Computed values

We ran r2SCAN+rVV10 on GaSeCl (space group Pnnm) and found that its E_f is -1.04 eV atom⁻¹.